cubic Sr$_5$Mg$_3$Ge$_4$ (P$\bar{4}$3m)
functional: LDA
remark: doubtful: it includes the strain energy of another functional's geometry
energy of mixing ΔE$_{mix}$ (reference states: Mg$_2$Ge and Sr$_2$Ge, both in space group Fm$\bar{3}$m): 11.40 meV/atom